First-principles data

lone Cu adatom on 1.5% biaxially compressed Mo(110) | RPBE (remark: not checked against measurements) | hopping diffusion barrier in the easiest direction: 0.202 eV
CO$_{2}$(a) → CO(a) + O(a) on the Al-terminated (001) face of θ-CuAl$_{2}$ | harmonic transition-state theory on optB88-vdW//rev-vdW-DF2 (remark: the same calculation in rev-vdW-DF2 missed its lab check on barriers; the surface itself rearranges; the saddle is mainly another motion than the bond's breaking) | log10 of the forward rate constant in s⁻¹ (200 °C): 8.5 | log10 of the forward rate constant in s⁻¹ (300 °C): 9.3 | log10 of the forward rate constant in s⁻¹ (400 °C): 9.8 | log10 of the backward rate constant in s⁻¹ (300 °C, per site at unit coverages): 1.7 | log10 of the reaction probability per collision from the gas (300 °C): 0.0
amorphous indium gallium zinc oxide with an atomic ratio of In:Ga:Zn = 4:1:1, In atom (bonded to 6 O; 2.91 Å from the defect) at interstitial H (charge -1; as a hydroxyl; nearest metals In at 2.4 Å, Zn at 2.5 Å, In at 2.5 Å, In at 2.8 Å and In at 2.9 Å) | HSE06 on r²SCAN geometries (remark: such values missed their lab check, which had only other elements; a learned potential made the glass; metals trap two of the electrons, and in HSE06 such forms are almost never as stable as charge +1; includes a lasting rearrangement of the glass) | quadrupole coupling C_Q of ¹¹⁵In: 162 MHz
amorphous HfO2 with 6.7 OH per nm², reaction BCl3 → BCl2* + Cl*, 1.19 nm² cell | HSE06-D3(BJ)//r²SCAN+rVV10 (remark: r2SCAN+rVV10 missed its lab check on barriers; includes a surface proton's move; one patch of a glass that a learned potential made; other bonds change too) | activation barrier (from the adsorbed state): 0.17 eV
reaction CHCHCCH* + O* → CHCHCC* + OH* on the Ru(10-15) surface | r²SCAN+rVV10//rev-vdW-DF2 (remark: not checked against measurements) | reaction energy (each species adsorbed separately): 0.12 eV
an adlayer of atomic I on Al-terminated Ni2Al3(10-11), 1.21 nm² cell | RPBE//rev-vdW-DF2 (remark: not checked against measurements) | mean formation energy per adsorbate (5.8 per nm², against I2(g)): -1.48 eV | mean formation energy per adsorbate (6.6 per nm², against I2(g)): -1.30 eV | mean formation energy per adsorbate (7.4 per nm², against I2(g)): -1.19 eV
Al on the Co sublattice at the Σ5 (310)[001] symmetric tilt GB of CoSi$_{2}$ with the fluorite structure, one segregated atom for every 0.89 nm² of boundary | r2SCAN (remark: not checked against measurements; the host has moments that may be an artifact; the fracture surfaces are metastable) | Rice-Wang change in the work of separation per solute atom (negative if embrittling) (solute at its most stable site on either fracture surface): -0.55 eV | change in the work of separation per area (solute at its most stable site on either fracture surface): -0.10 J/m² | free-surface segregation energy from a substitutional site in bulk CoSi2 (negative if bound) (solute at its most stable site on either fracture surface): -2.79 eV
(101) surface of α-cristobalite SiO$_{2}$ with 4.9 Q³ silanols per nm², reaction O-H* + SiHCl3 → O-SiCl3* + H2 (first ligand exchange), periodic cell with a 1.63 nm² cross section | r²SCAN+rVV10 (remark: charges from the smooth valence density) | Bader charge of the reacting O atom at the transition state: -1.54 e | Bader charge of the reacting Si atom at the transition state: 2.93 e
bilayer of α-In2Se3-type Ga2S3 (fourfold side down) midway between AbBcA BaAcB and AbBcA CbBaC stacking, registry given bottom first, anions in caps | optB86b-vdW (remark: not checked against measurements) | electrostatic potential step (vacuum above minus below): -2793.7 mV
monoclinic (P21/c) HfO2 with Fe on 6.25% of the cation sites and compensating vacancies on 1.56% of the O sites, stress-free, one quasi-random Hf30Fe2O63 cell | HSE06 | mean static permittivity (at fixed strain): 17.3 | lowest principal static permittivity (at fixed strain): 15.0 | middle principal static permittivity (at fixed strain): 17.8 | highest principal static permittivity (at fixed strain): 18.9
VOBr + Br⁻ channel of DEA to gaseous VOBr$_{2}$ | r²SCAN-D4//ωB97X-D3(BJ) (remark: not checked against measurements) | thermochemical threshold energy at 0 K: 0.56 eV
BaZrO$_{3}$ perovskite, (111)-oriented film under -2% biaxial strain, space group P-1, pseudocubic axes with a ≤ b ≤ c, single domain, 0 K, constant strain | LDA (remark: not checked against measurements) | permittivity between fields of ±1 MV/cm (normal to the film): 42.5 | polarization induced by 1 MV/cm (normal to the film): 3.68 μC/cm² | energy density stored at 1 MV/cm (normal to the film): 1.84 J/cm³
isolated Kr⁰–Tl⁰ atom pair, lowest electronic state found, unrestricted calculation | scalar-relativistic ωB97M-V (remark: unlike r2SCAN's) | net number of unpaired spins (0.7 Å apart): 1
AlCpCl2 adsorbed on Al-terminated Al3Ti(110) | r²SCAN+rVV10//rev-vdW-DF2 (remark: the same calculation in rev-vdW-DF2 missed its lab check) | adsorption energy (negative if bound): -2.14 eV | formation energy (against Al(s), CH4(g), HCl(g) and H2(g)): 2.08 eV
polar orthorhombic (Pca21) Hf0.5Zr0.5O2 with Mg on 3.12% of the cation sites and compensating vacancies on 1.56% of the O sites, (001) film at +2% biaxial strain, one quasi-random Zr16Hf15MgO63 cell | r²SCAN+rVV10 (remark: not checked against measurements) | mean static permittivity (at fixed strain): 25.1 | static permittivity normal to the film (at fixed strain): 26.3 | mean optical permittivity: 4.81 | static permittivity along the long axis a (at fixed strain): 20.9 | static permittivity along b (at fixed strain): 28.0 | static permittivity along the polar axis c (at fixed strain): 26.3
a-Si$_{3}$N$_{4}$ with an areal density of 4.3 per nm² for NH$_{2}$ and 4.3 per nm² for NH, reaction N-[C3H7Cl2Si]* + HfCl4 → N-HfCl3* + [C3H7Cl2Si]Cl at a full inhibitor layer of trichloro(propyl)silane (bound by Si(nPr)Cl3 + H* → SiC3H7Cl2* + HCl; 2.6 per nm²), lateral cell area: 1.16 nm² | HSE06-D3(BJ)//r²SCAN+rVV10 (remark: not checked against measurements; a higher saddle may lie on the way; its edge-sharing tetrahedra may be unusually reactive; one patch of a glass that a learned potential made; the slab has a lower form) | transition-state energy (relative to the separated reactants): 2.12 eV | activation barrier (from the adsorbed state): 2.89 eV